Computed values

| compound | space group | measured | method | result |
|---|---|---|---|---|
| CaLaPt5Ge2 | P4/mmm | - | DFT (r2SCAN) | calculated band gap with SOC 0.00 eV |
| 1T-platinum disulphide | - | density 7.66 g/cm³ (hexagonal, powder) | r2SCAN+rVV10 | G 35.4 GPa; modulus of elasticity 86.0 GPa; negative ratio of transverse to axial strain 0.21; mass density 7.68 g/cm³; bulk modulus B 24.2 GPa; A$_U$ 7.0 |